Computed values

WC predicts that Na3LiTa2Nb2O12 (Cm) (remark: doubtful: it includes the strain energy of another functional's geometry) has an enthalpy of mixing ΔH$_{mix}$ from the Amm2 end members Li$_{2}$TaNbO$_{6}$ and Na$_{2}$TaNbO$_{6}$ of 2.103 meV per atom.

PBE predicts that NaLiTaNbO$_{6}$ (Cm) has an enthalpy of mixing ΔH$_{mix}$ from the Amm2 end members Li$_{2}$TaNbO$_{6}$ and Na$_{2}$TaNbO$_{6}$ of 1.704 meV per atom.